Formula, Space group, Functional, Remark, Result
LuGeS, No. 129, MACE-MPA-0 (machine-learned potential), -, Voigt–Reuss–Hill shear modulus 54.95 GPa; Hill-averaged Young's modulus 137.3 GPa; stiffness matrix element C11 183.7 GPa; stiffness matrix element C12 72.80 GPa; stiffness matrix element C13 47.53 GPa; stiffness matrix element C33 133.7 GPa
NiAlF6, No. 148, PET-OMat-S (machine-learned potential), doubtful: the cell is unstable against strain in DFT, Voigt–Reuss–Hill shear modulus 53.37 GPa; Hill-averaged Young's modulus 118.3 GPa; stiffness matrix element C11 104.1 GPa; stiffness matrix element C12 -12.31 GPa; stiffness matrix element C13 40.55 GPa; stiffness matrix element C33 149.3 GPa
AuRbS2, No. 127, BEEF-vdW, -, Voigt–Reuss–Hill shear modulus 11.59 GPa; Hill-averaged Young's modulus 29.74 GPa; stiffness matrix element C11 31.10 GPa; stiffness matrix element C12 12.76 GPa; stiffness matrix element C13 9.90 GPa
Mg5CdS2Se2Te2, P1, PET-OMAD-S (machine-learned potential), -, Voigt–Reuss–Hill shear modulus 13.82 GPa; Hill-averaged Young's modulus 37.62 GPa; Voigt-Reuss-Hill Poisson ratio ν_VRH 0.361; polycrystalline longitudinal elastic wave velocity v_l 4.202 km/s; polycrystalline transverse sound velocity 1.957 km/s; Debye characteristic temperature from elastic data 218.0 K